{"compound": "intermetallic YSc₂Ni₃", "space_group": "No. 123", "method": "r2SCAN", "remark": "metallic, and in good metals electrons carry most of the heat", "electronic part of the thermal conductivity at 300 K derived from the electrical resistivity via the W–F law [W m⁻¹ K⁻¹]": 58, "B/G ratio": 2.47, "vl [km/s]": 5.28, "transverse sound velocity [km/s]": 2.71, "average sound velocity [km/s]": 3.03, "Debye temperature [K]": 353, "κL,min [W m⁻¹ K⁻¹]": 0.91}
{"compound": "intermetallic YRu₄Sn₆", "space_group": "No. 121", "method": "r2SCAN", "remark": "metallic, and in good metals electrons carry most of the heat", "electronic part of the thermal conductivity at 300 K derived from the electrical resistivity via the W–F law [W m⁻¹ K⁻¹]": 2.7, "B/G ratio": 2.10, "vl [km/s]": 4.97, "transverse sound velocity [km/s]": 2.68, "average sound velocity [km/s]": 3.00, "Debye temperature [K]": 323, "κL,min [W m⁻¹ K⁻¹]": 0.76}
{"compound": "scandium sulfide (Sc₃S₄)", "space_group": "No. 12", "method": "r2SCAN", "remark": "metallic, and in good metals electrons carry most of the heat", "electronic part of the thermal conductivity at 300 K derived from the electrical resistivity via the W–F law [W m⁻¹ K⁻¹]": 22, "B/G ratio": 1.41, "vl [km/s]": 6.65, "transverse sound velocity [km/s]": 4.02, "average sound velocity [km/s]": 4.44, "Debye temperature [K]": 486, "κL,min [W m⁻¹ K⁻¹]": 1.1}
{"compound": "Hf₆ON₂", "space_group": "No. 162", "method": "r2SCAN", "remark": "metallic, and in good metals electrons carry most of the heat", "electronic part of the thermal conductivity at 300 K derived from the electrical resistivity via the W–F law [W m⁻¹ K⁻¹]": 17, "B/G ratio": 1.71, "vl [km/s]": 5.00, "transverse sound velocity [km/s]": 2.86, "average sound velocity [km/s]": 3.18, "Debye temperature [K]": 382, "κL,min [W m⁻¹ K⁻¹]": 0.97}
{"compound": "scandium zirconium phosphide (ScZrP₂)", "space_group": "No. 123", "method": "r2SCAN", "remark": "metallic, and in good metals electrons carry most of the heat", "electronic part of the thermal conductivity at 300 K derived from the electrical resistivity via the W–F law [W m⁻¹ K⁻¹]": 39, "B/G ratio": 1.53, "vl [km/s]": 7.22, "transverse sound velocity [km/s]": 4.26, "average sound velocity [km/s]": 4.72, "Debye temperature [K]": 531, "κL,min [W m⁻¹ K⁻¹]": 1.2}
{"compound": "ScZr2Ru4Ga", "space_group": "R-3m", "method": "r2SCAN", "remark": "metallic, and in good metals electrons carry most of the heat", "electronic part of the thermal conductivity at 300 K derived from the electrical resistivity via the W–F law [W m⁻¹ K⁻¹]": 51, "B/G ratio": 2.42, "vl [km/s]": 5.66, "transverse sound velocity [km/s]": 2.92, "average sound velocity [km/s]": 3.27, "Debye temperature [K]": 386, "κL,min [W m⁻¹ K⁻¹]": 1.0}
{"compound": "Ti2CAs", "space_group": "R3m", "method": "r2SCAN", "remark": "metallic, and in good metals electrons carry most of the heat", "electronic part of the thermal conductivity at 300 K derived from the electrical resistivity via the W–F law [W m⁻¹ K⁻¹]": 21, "B/G ratio": 2.65, "vl [km/s]": 6.77, "transverse sound velocity [km/s]": 3.39, "average sound velocity [km/s]": 3.80, "Debye temperature [K]": 478, "κL,min [W m⁻¹ K⁻¹]": 1.3}
{"compound": "tricopper silicide", "space_group": "No. 194", "method": "r2SCAN", "remark": "metallic, and in good metals electrons carry most of the heat", "electronic part of the thermal conductivity at 300 K derived from the electrical resistivity via the W–F law [W m⁻¹ K⁻¹]": 120, "B/G ratio": 2.65, "vl [km/s]": 5.64, "transverse sound velocity [km/s]": 2.82, "average sound velocity [km/s]": 3.17, "Debye temperature [K]": 416, "κL,min [W m⁻¹ K⁻¹]": 1.2}